DFT results

crystal & symmetry & theory & remark & result \\
\hline
CsAuTeSe$_{2}$ & No. 15 & HSE & - & calculated VBM–CBM gap 1.23 eV \\
AgZnVO$_{4}$ & No. 82 & MS-B86bl & doubtful & m$_{h}$* (harmonic average over directions) 6.233 m₀ \\